Within r2SCAN+rVV10+SOC, a lead-on-thallium substitution (next to 3 S) in monoclinic Tl3SCl (C2/m) (1 in 18) is found to have a substitution energy of 0.25 eV.